According to r2SCAN+rVV10, SrCaPb₂O₆ [Pmc2₁] has a formation enthalpy of -2.00 eV/atom.